Computed values

At the r2SCAN+rVV10 level, one O2 molecule on free-standing graphene with a divacancy (physisorbed configuration) (remark: the molecule can also react with the sheet) shows a maximum atomic displacement in the sheet of 0.01 angstrom and a total magnetic moment μ_tot (spin contribution) of 2 μ_B.